LDA predicts that Al₃FeMn₂ (space group P4/mmm) has a total magnetic moment per atom of 0.7 Bohr magnetons per atom.
PBEsol+SOC predicts that Ta2NiS4 (space group P-3m1) has a total magnetic moment per atom of 0.1 Bohr magnetons per atom.
PBEsol gives a neutral S vacancy (site 2 of 5) in CdZn5S5Se (space group Cm) (36-atom cell) a calculated maximum gap around the Fermi energy of 1.602 eV and a calculated energy of the lowest unoccupied state relative to the highest occupied state of 1.602 eV.
PBEsol+D3(BJ) gives 3R-CCl₂Lu₂ a calculated E_gap of 0.8 eV.
CAM-B3LYP predicts that Cu₂In₂S₅Zn (space group P1) has a calculated maximum gap around the Fermi energy of 3.913 eV and a calculated energy of the lowest unoccupied state relative to the highest occupied state of 3.913 eV.
PBEsol gives CrI₆TlV(112̄0) surface (space group P312) (7.1 Å thick film) a total magnetic moment per atom of 0.7 Bohr magnetons per atom.
MS1 predicts that Al at the Pt position (Al(Pt)) (site 2 of 2) in Cu₇Pt₄Rh (space group P3̄m1) (doped with 25% aluminum) has a density of states N(E) averaged over approximately EF ± 0.4 eV of 0.568 states/eV per atom.
PBEsol predicts that a neutral O self-interstitial (Oᵢ) in O₁₂Y₆Zr (space group R3̄) (calculated in a cell of 38 atoms) has a density of states N(E) averaged over approximately EF ± 0.4 eV of 0.661 states/eV per atom.
r²SCAN predicts that Cd at the Ca position (Cd(Ca)) (4-fold site) in Ca₃F₂Sn (space group Cmcm) (site fraction 1/12) has an a of 9.083 Å, a b-axis lattice constant of 11.78 Å, a c lattice constant of 5.217 Å, an average of the 4 shortest interatomic distances from the doping site of 2.996 Å and a ΔV/V (per-atom volumes) of 1.779 %.
TASK predicts that a neutral vacant Ru site (Va(Ru)) in Rh₇Ru (space group Fm3̄m) (calculated in a cell of 32 atoms) has a density of states N(E) averaged over approximately EF ± 0.4 eV of 1.181 states/eV per atom.
HSEsol predicts that RhRu₃(100) surface (space group Imm2) (6.7 Å thick film) has a calculated E_gap of 0.0 eV.
r²SCAN predicts that MgTi2CuZn2CdSi2 (space group Amm2) has a heat of formation of -0.2 eV/atom.
HSE03 predicts that N₃Ta₂W (space group P3) has a density of states N(E) averaged over approximately EF ± 0.4 eV of 0.325 states/eV per atom.
LDA gives NbNi₂Si₂ (space group I4/mmm) a density of states N(E) averaged over approximately EF ± 0.2 eV of 0.573 states/eV per atom.
r²SCAN predicts that Mo₄RhV₅(110) surface (space group P4/mmm) (4.3 Å thick film) has a work function φ of 4.6 eV.
optB88-vdW predicts that Ba₂Si(001) surface (space group Pnma) (10.0 Å thick film) has an electron affinity (EA) of 2.1 eV.
PBEsol gives Co₃Fe₂MnNi₄ (space group Pmm2) (remark: doubtful) a volume of 11 Å3/atom.
r²SCAN gives the (11-20) surface of Pt3Ag (space group R-3m) (6.9 Å film) a density of states N(E) averaged over approximately EF ± 0.2 eV of 1.118 states/eV per atom.
r²SCAN gives a neutral vacant Al site (Va(Al)) in AlAu₂BaSn (space group P4/nmm) (calculated in a cell of 30 atoms) a density of states N(E) averaged over approximately EF ± 0.4 eV of 0.384 states/eV per atom.
DSH predicts that neutral antisite Sn on the Zn sublattice (Sn(Zn)) in Ga₂N₄SnZn (space group I4̄) (calculated in a cell of 40 atoms) has a calculated maximum gap around the Fermi energy of 1.481 eV and a calculated energy of the lowest unoccupied state relative to the highest occupied state of 0.452 eV.
HSE06 predicts that a (001) film of Pd3AuSn (about 9 Å thick (on the ordered crystal's own axes), with Sb for the outermost Sn) has a calculated E_gap of 0.0 eV.
MACE-MPA-0 (machine-learned potential) predicts that Mg₄O₁₂TiZr₃ (space group P1̄) has a volume of 11 Å3/atom.
HSE06 predicts that Br at the O position (Br(O)) (next to 1 Ge and 2 Si) in ordered Ge₀.₅Si₀.₅O₂ (space group Cmmm) (site fraction 1/16) (remark: doubtful: a hybrid seldom loses a moment, so this one has probably kept a false state from its start) has a calculated maximum gap around the Fermi energy of 2.957 eV, a calculated energy of the lowest unoccupied state relative to the highest occupied state of 0.000 eV, a total spin moment per cell of 0.000 μ_B and a largest local spin magnetic moment μ_spin of 0.000 μ_B.
OFR2 gives PtPd3Ni4Si8 (space group Pm) a density of states N(E) averaged over approximately EF ± 0.4 eV of 0.273 states/eV per atom.